First-principles data

GGA-PBEsol run on beta-Si3N4 (P63/m), started as P63/m finished: relative energy E_rel (reference: I4̄3d structure) = -83.98 meV/atom